First-principles data

We ran r2SCAN+rVV10 on the AuNb4(001) surface (C2/m, monoclinic) (slab thickness = 10.8 Å) and found that its surface energy is 2.5 J/m². When InAg8Au2 (C2/m, monoclinic) is calculated with SevenNet-0 (machine-learned potential), the bulk modulus is 93 GPa. We ran r²SCAN on the (110) surface of Ni4Si (I4/m) (15.3 Å film) and found that its calculated band gap is 0.0 eV. We ran LDA on a two-dimensional (2D) nanosheet of Li2H6PtO6 (P-3, trigonal) (number of layers: 2) and found that its cleavage energy is 1.4 J/m². We ran BEEF-vdW on a (110) film of Ba3Pd2Ge4 (about 8 Å thick (on the ordered crystal's own axes), with Pt for the outermost Pd) and found that its work function is 3.4 eV. When a (110)-oriented surface of lithium gallium oxide (LiGaO2) (I-42d, tetragonal) (slab thickness = 4.7 Å) is calculated with HSE, the surface energy is 1.3 J/m². When Pb_Ca in YCaS2 (R-3m, rhombohedral) (1 out of 7) is calculated with HSE, the density of states within about 0.4 eV of the Fermi level is 0.316 states/eV per atom. When In4Pd4AgZnAu2 (Cm, monoclinic) is calculated with GGA-PBEsol, the calculated band gap is 0.0 eV. When neutral Va_Mo (site 2 of 2) in Mo2TiSe2Te4 (P3m1, trigonal) (36-atom supercell, referenced to the pure elements) is calculated with MACE-MPA-0 (machine-learned potential) (remark: doubtful: it includes the strain energy of another functional's geometry), the formation energy is 2.1 eV. When the In2RbCsO2(010) surface (Cm, monoclinic) (slab thickness = 5.3 Å) is calculated with TASK (remark: doubtful: the cells may differ in a second way, such as a distortion that only some of them made, so their differences needn't come from the stated change), the electron affinity is 1.0 eV. We ran r2SCAN+D3(BJ) on neutral Va_Te (next to 3 Zr) in TiZrSe2Te2 (P3m1, trigonal) (24-atom supercell, referenced to the pure elements) and found that its formation energy is 3.0 eV. When Tl_Al in 3R-copper(I) aluminate (1 out of 16) is calculated with N12 (remark: doubtful: it includes the strain energy of another functional's geometry), the substitution energy is 7.9 eV. We ran r²SCAN on the AgPt(010) surface (Pmmn, orthorhombic) (slab thickness = 9.4 Å) (remark: doubtful: the cells may differ in a second way, such as a distortion that only some of them made, so their differences needn't come from the stated change) and found that its surface energy is 1.1 J/m². We ran GGA-PBEsol on neutral Va_Zn (site 4 of 5) in GaZn7La2 (P-4m2, tetragonal) (30-atom supercell, referenced to the pure elements) and found that its formation energy is 1.3 eV. We ran GGA-PBEsol on Zn on the B site (site 2 of 2) in GaBP2 (P3m1) (1 in 8) and found that its substitution energy is 0.1 eV. When neutral Va_Sb (site 1 of 2) in CdSbO3 (R3, rhombohedral) (periodic cell with 30 atoms) is calculated with HSE, the calculated widest gap near the Fermi level is 0.227 eV and the calculated gap between filled and empty levels is 0.000 eV.